| Compound | Theory | Remark | Result |
|---|---|---|---|
| a single Rh adatom on bare NiSi(010), in the setting Pnma, whose b is the shortest axis | transition-state theory on rev-vdW-DF2 with r²SCAN+rVV10's prefactor | the same calculation in r2SCAN+rVV10 missed its lab check on barriers; probably depends on the cell's size; the thin slab distorts; the surface is metastable, as it has a lower form | jump rate per path along the easiest diffusion direction at 25 °C 1e-08 s⁻¹; jump rate per path along the easiest diffusion direction at 100 °C 0.00015 s⁻¹; jump rate per path along the easiest diffusion direction at 250 °C 7.8 s⁻¹; jump rate per path along the easiest diffusion direction at 400 °C 3300 s⁻¹ |
| S monomer on bare TiN(100) | transition-state theory on r²SCAN+rVV10 | this method missed its lab check on barriers; the program warned about an electronic state | jump rate per path along the easiest diffusion direction at 25 °C 1e+08 s⁻¹; jump rate per path along the easiest diffusion direction at 100 °C 7.3e+08 s⁻¹; jump rate per path along the easiest diffusion direction at 250 °C 7.1e+09 s⁻¹; jump rate per path along the easiest diffusion direction at 400 °C 2.5e+10 s⁻¹ |
| one Zn adatom on pseudomorphic 2 ML Zn/Cu(111) | transition-state theory on r²SCAN+rVV10 | not checked against measurements; the added element's arrangement is assumed; only a scale, as the barrier is under 3 kT | jump rate per path along the easiest diffusion direction at 25 °C 5e+11 s⁻¹; jump rate per path along the easiest diffusion direction at 100 °C 5.3e+11 s⁻¹; jump rate per path along the easiest diffusion direction at 250 °C 5.7e+11 s⁻¹; jump rate per path along the easiest diffusion direction at 400 °C 5.9e+11 s⁻¹ |
| Ir adatom on Co(10-10) | transition-state theory on r²SCAN+rVV10 with RPBE's prefactor | this method missed its lab check on barriers; the saddle is unconfirmed | jump rate per path along the easiest diffusion direction at 25 °C 7.9e+09 s⁻¹; jump rate per path along the easiest diffusion direction at 100 °C 2.5e+10 s⁻¹; jump rate per path along the easiest diffusion direction at 250 °C 9e+10 s⁻¹ |
| N monomer on bare ZrN(100) | transition-state theory on RPBE | the same calculation in r2SCAN+rVV10 missed its lab check on barriers; the program warned about an electronic state; the prefactor is assumed, and may be tenfold off | jump rate per path along the easiest diffusion direction at 25 °C 940 s⁻¹; jump rate per path along the easiest diffusion direction at 100 °C 110000 s⁻¹; jump rate per path along the easiest diffusion direction at 250 °C 2.8e+07 s⁻¹; jump rate per path along the easiest diffusion direction at 400 °C 6.3e+08 s⁻¹ |
| F monomer on bare AlN(10-10) | transition-state theory on PBEsol with r²SCAN+rVV10's prefactor | the same calculation in r2SCAN+rVV10 missed its lab check on barriers; the saddle is unconfirmed; the prefactor is assumed, and may be tenfold off | jump rate per path along the easiest diffusion direction at 25 °C 3.7e+07 s⁻¹; jump rate per path along the easiest diffusion direction at 100 °C 5.5e+08 s⁻¹; jump rate per path along the easiest diffusion direction at 250 °C 1.2e+10 s⁻¹; jump rate per path along the easiest diffusion direction at 400 °C 6.9e+10 s⁻¹ |
| Au adatom on Ru(0001) | transition-state theory on RPBE with r²SCAN+rVV10's prefactor | the same calculation in r2SCAN+rVV10 missed its lab check on barriers | jump rate per path along the easiest diffusion direction at 25 °C 3.2e+10 s⁻¹ |
| a single Ru adatom on monolayer MoS2 under 3% of biaxial tension | transition-state theory on r²SCAN+rVV10 | this method missed its lab check on barriers | jump rate per path along the easiest diffusion direction at 25 °C 0.21 s⁻¹; jump rate per path along the easiest diffusion direction at 100 °C 100 s⁻¹; jump rate per path along the easiest diffusion direction at 250 °C 120000 s⁻¹; jump rate per path along the easiest diffusion direction at 400 °C 6e+06 s⁻¹ |